CH2CHCHCCH2/Mo(111); rev-vdW-DF2 (remark: this method missed its lab check); adsorption energy (negative if bound): -3.63 eV; formation energy (against CH4(g) and H2(g)): 3.55 eV
acetic acid adsorbed on clean Ru(0001), molecular adsorption, coverage 0.99 nm⁻²; rev-vdW-DF2 (remark: the same calculation in r2SCAN+rVV10 missed its lab check); adsorption energy (negative if bound): -0.94 eV
CoCp2 adsorbed on a free monolayer of MoS2, with one top S in 16 missing, coverage 0.72 per nm², intact; rev-vdW-DF2//r2SCAN+rVV10 (remark: not checked against measurements; the gap nearly closes, so it's sensitive to the cell and method); adsorption energy (negative if bound): -1.16 eV
SiH2I2 adsorbed on Ru/Si-terminated CsCl-type RuSi(110); rev-vdW-DF2 (remark: this method missed its lab check); adsorption energy (negative if bound): -1.89 eV; formation energy (against HI(g), SiH4(g) and H2(g)): -3.22 eV
TiCl3 adsorbed on the Si-terminated C54 TiSi2(111) surface; RPBE//rev-vdW-DF2 (remark: the same calculation in rev-vdW-DF2 missed its lab check); adsorption energy (negative if bound): -0.89 eV; formation energy (against Ti(s), HCl(g) and H2(g)): -3.72 eV
WCl6 adsorbate on a bare α-Al2O3(0001) slab, molecular adsorption, coverage 0.73 nm⁻²; HSE06-D3//r2SCAN+rVV10 (remark: not checked against measurements; at best metastable, as a reacted form is lower in r2SCAN+rVV10); adsorption energy (negative if bound): -1.23 eV
CoCp(CO)2 adsorbed on bare amorphous InGaZnO4, coverage 0.86 per nm², intact; RPBE-D3//r2SCAN+rVV10 (remark: not checked against measurements; one small patch, and a learned potential made the glass; a bond of the surface opens); adsorption energy (negative if bound): -1.78 eV
HfCp(NMe2)3 adsorbed on a free monolayer of WSe2, molecular adsorption, coverage 0.66 nm⁻²; rev-vdW-DF2//r2SCAN+rVV10 (remark: not checked against measurements); adsorption energy (negative if bound): -0.67 eV
CO adsorbed on Co/Si-terminated CoSi(100) precovered with 3.8 CO per nm², 1.56 nm² cell; r2SCAN+rVV10//rev-vdW-DF2 (remark: the same calculation in rev-vdW-DF2 missed its lab check on clean surfaces; the slab's lower magnetic state isn't used); adsorption energy (negative if bound): -2.26 eV
MoO2Cl2 adsorbed on clean cubic TaN(100) (distorted), molecular adsorption, coverage 0.65 nm⁻²; RPA@PBEsol//r2SCAN+rVV10 (remark: not checked against measurements; the thin slab distorts; the surface is metastable, as it has a lower form); adsorption energy (negative if bound): -6.35 eV
SiH(NMe2)3 adsorbed on bare α-quartz SiO2(0001), closed by siloxane bridges, molecular adsorption, coverage 0.70 nm⁻²; RPBE-D3//r2SCAN+rVV10 (remark: not checked against measurements); adsorption energy (negative if bound): -0.56 eV
Co(CH2CHCH2)(CO)3 adsorbed on Al/Co-terminated CoAl(110); optB88-vdW//rev-vdW-DF2 (remark: the same calculation in rev-vdW-DF2 missed its lab check); adsorption energy (negative if bound): -0.54 eV; formation energy (against Co(s), CH4(g), H2O(g) and H2(g)): 8.20 eV
SiH2I2/Si(100)-(2×1)-F (one F bonded to each dimer atom), molecular adsorption, coverage 0.85 nm⁻²; RPBE-D3//r2SCAN+rVV10 (remark: not checked against measurements; at best metastable, as a reacted form is lower in r2SCAN+rVV10); adsorption energy (negative if bound): -0.27 eV
PH3 on Ir(111) precovered with 0.25 ML O in fcc sites, (2×2) cell, molecular adsorption, coverage 0.98 nm⁻²; rev-vdW-DF2 (remark: not checked against measurements; at best metastable, as a reacted form is lower in r2SCAN+rVV10); adsorption energy (negative if bound): -2.05 eV
Si0.5Ge0.5(100)-(2×1) with H-capped dimers (one H per dimer atom) and adsorbed WF6, molecular adsorption, coverage 0.82 nm⁻²; rev-vdW-DF2//r2SCAN+rVV10 (remark: not checked against measurements; the gap nearly closes, so it's sensitive to the cell and method; one random arrangement of the alloy); adsorption energy (negative if bound): -0.30 eV
Pt(MeCp)(CH3)3 adsorbed on Si-terminated PtSi(011) (axes b < a < c) precovered with 3.8 N(CH3)2 per nm², supercell area of 1.58 nm²; rev-vdW-DF2 (remark: this method missed its lab check on clean surfaces); adsorption energy (negative if bound): -0.51 eV
MeSO3H adsorbed on β-Si3N4(0001) with 6.0 NH2 and 6.0 NH per nm², molecular adsorption, coverage 0.67 nm⁻²; RPBE-D3//r2SCAN+rVV10 (remark: not checked against measurements; at best metastable, as a reacted form is lower in r2SCAN+rVV10); adsorption energy (negative if bound): -0.54 eV
EtCOOH adsorbed on 4H-SiC(0001), with one OH on each top Si atom, coverage 1.02 per nm², intact; r2SCAN+rVV10 (remark: not checked against measurements; an idealized termination); adsorption energy (negative if bound): -0.68 eV
Al(CH3)Cl2 adsorbed on the (110) facet of Al3Ta with Al as the terminating layer; r2SCAN+rVV10//rev-vdW-DF2 (remark: the same calculation in rev-vdW-DF2 missed its lab check); adsorption energy (negative if bound): -2.15 eV; formation energy (against Al(s), CH4(g), HCl(g) and H2(g)): -3.69 eV
TiBr4 adsorbed on the (110) facet of Al3Ti with Al as the terminating layer; optB88-vdW//rev-vdW-DF2 (remark: the same calculation in rev-vdW-DF2 missed its lab check; the program warned about an electronic state); adsorption energy (negative if bound): -2.31 eV; formation energy (against Ti(s), HBr(g) and H2(g)): -7.47 eV
SiH3CH3 adsorbed on Si-terminated tetragonal WSi2(112); r2SCAN+rVV10//rev-vdW-DF2 (remark: the same calculation in rev-vdW-DF2 missed its lab check); adsorption energy (negative if bound): -0.32 eV; formation energy (against CH4(g), SiH4(g) and H2(g)): -0.06 eV
RuO4 on the bare (111) surface of bixbyite Y2O3, molecular adsorption, coverage 0.52 nm⁻²; RPBE-D3//r2SCAN+rVV10 (remark: not checked against measurements; its spin isn't that in which it was relaxed; the gap nearly closes, so it's sensitive to the cell and method); adsorption energy (negative if bound): -1.41 eV
SiCl4 adsorbed on Co/Si-terminated CoSi2(110); RPBE//rev-vdW-DF2 (remark: the same calculation in rev-vdW-DF2 missed its lab check); adsorption energy (negative if bound): 0.26 eV; formation energy (against HCl(g), SiH4(g) and H2(g)): -2.49 eV
adsorbed H2 on tetragonal MoSi2(112) (Si termination, Si precoverage 16.9 nm⁻²), supercell area of 1.24 nm²; r2SCAN+rVV10//rev-vdW-DF2 (remark: the same calculation in rev-vdW-DF2 missed its lab check on clean surfaces; the surface itself rearranges; the layer rearranges into a lower form than its reference; the layer has a lower arrangement that the search missed); adsorption energy (negative if bound): -0.08 eV; change in adsorption energy from the clean surface (positive if weaker): -0.02 eV